DFT results

HISS gives a (101)-oriented surface of Ba3 In2 O4 S2 in I4/mmm, tetragonal (4.2 Å film) an electron affinity of 3.25 eV.

PET-OMat-S (machine-learned potential) gives a neutral N-on-Ge antisite (N_Ge) in Ge3 N1 Ti5 in P63/mcm, hexagonal (36-atom cell, from the pure elements) a formation energy of 0.99 eV.

r2SCAN gives Cr1 Pd5 Te1 in P4/mmm, tetragonal (remark: not the ground state) a lattice constant a of 3.974 Å and a lattice constant c of 7.461 Å.

HSE06 predicts that a (010)-oriented surface of Cs2 H5 N1 in Cm, monoclinic (6.6 Å film) has an ionization potential of 3.98 eV.

r2SCAN+D3(BJ)-ATM gives a (11-20)-oriented surface of Al2 Mo1 N2 Zr3 in P3m1, trigonal (4.8 Å film) a work function of 3.36 eV.

HSE06 gives a neutral Si vacancy (site 2 of 4) in W3Ti5Si8 in Pmm2 (32-atom cell) a density of states within about 0.4 eV of the Fermi level of 0.425 states/eV per atom.

HISS gives K2MoCl4Br2 in C2/m a volume of 29.6 Å³ per atom.

LDA gives Mo1 Nb4 Ta3 in Im-3m, cubic (remark: doubtful: it includes the strain energy of another functional's geometry) an energy of mixing from Ta3Mo5 and Ta3Nb5 in the Im-3m structure of 9.435 meV/atom.

r2SCAN predicts that a Li-for-Co substitution (Li_Co) in Co1 Gd1 Na1 O6 W1 in P21, monoclinic (1 in 4) has a density of states within about 0.4 eV of the Fermi level of 0.144 states/eV per atom, a spin polarisation near the Fermi level of -96.25 %, a net spin moment of the cell of 38 μB and a largest spin moment on one atom of 6.928 μB.

PBEsol predicts that Al substituting for Si in CaFe2Si2 in I4/mmm (1 in 10) has a substitution energy of 1.49 eV.

HISS predicts that a (110)-oriented surface of Sc1 Y2 Zn1 in P4mm, tetragonal (9.7 Å film) (remark: doubtful: it includes the strain energy of another functional's geometry) has a surface energy of 1.05 J/m².

r2SCAN predicts that a (100)-oriented surface of Ag1 P1 Se1 in Pnma, orthorhombic (18.4 Å film) has a mean distance to the nearest neighbour of 2.292 Å, a distance between the film's outermost nuclei of 16.58 Å and a shortest distance between two atoms of 2.228 Å.

PBEsol predicts that Au1 Br2 Cl1 K3 Rb1 in Pm, monoclinic has a mean electron effective mass of 0.69 electron masses.

r2SCAN gives a (010)-oriented surface of Al2 Ga3 N2 Sb3 in Cm, monoclinic (7.7 Å film) a calculated band gap of 1.21 eV.

PBEsol gives Hg5 Se1 Te4 in Cm, monoclinic (remark: doubtful: it relaxed to a cell whose proportions differ from the given one's by over 8%; without LO-TO splitting) a highest zone-center phonon frequency of 158 cm⁻¹.

LDA gives a (100)-oriented surface of As4 Ga3 In2 P1 in Imm2, orthorhombic (8.2 Å film) an ionization potential of 5.13 eV.